Computed values

Ca3LaGaSb4 [P21/c, #14] by r2SCAN meta-GGA → calculated minimum vertical gap between the valence and conduction bands 0.18 eV
ScGeS3 [R-3, #148] by r2SCAN+rVV10 → mass per unit volume 3.27 g/cm3, energy above the lowest-energy combination of other phases 48 meV/atom, atomization energy per atom 4.72 eV atom⁻¹
AgBI4 [I-4, #82] by r2SCAN meta-GGA → net magnetic moment μ 0.00 μ_B/atom
Sc2BiTe [Pbcm, #57] by r2SCAN meta-GGA → B0 64 GPa
Mg2RhAs [P63/mmc] by r2SCAN meta-GGA → volume per atom 17.3 Å³/atom
rock-salt PdH by r2SCAN meta-GGA → modulus of rigidity 38 GPa, Young's modulus of elasticity 107 GPa
PtVSbS6 [P2/m, #10] by r2SCAN+rVV10 → E_f -0.58 eV atom⁻¹
CuPdO2 [I4122] by r2SCAN+U → largest atom-resolved magnetic moment 0.65 μ_B, saturation magnetic polarisation Js 0.00 T, FM stabilisation energy against the most favourable competing order -22 meV per magnetic atom
HgBeSe2 [P3121, #152] by r2SCAN+rVV10 → volume per atom 21.5 Å³/atom
CoMnS2 [R3m, #160] by r2SCAN meta-GGA → largest atom-resolved magnetic moment 4.03 μ_B, saturation magnetic polarisation Js 0.00 T, FM stabilisation energy against the most favourable competing order -235 meV per magnetic atom
SrAu4S3 [P21/m, #11] by r2SCAN+rVV10 → E_f -0.64 eV atom⁻¹
FeO(O2) [Imma, #74] by HSE06 hybrid DFT → volume per atom 10.2 Å³/atom
wurtzite ZnO [P63mc] by HSE06 hybrid DFT → calculated minimum vertical gap between the valence and conduction bands 2.53 eV; vs experimental value: band gap 3.2 eV (bulk)
InTaF3 [P-3, #147] by r2SCAN meta-GGA → mass per unit volume 6.12 g/cm3, energy above the lowest-energy combination of other phases 99 meV/atom, atomization energy per atom 5.01 eV atom⁻¹, N(EF) 0.12 per eV per atom
MnSi [P21/c], (001) surface by r2SCAN meta-GGA → WF 4.35 eV
Ni2Pd2Au [I4/mmm, #139] by r2SCAN meta-GGA → E_f -0.01 eV atom⁻¹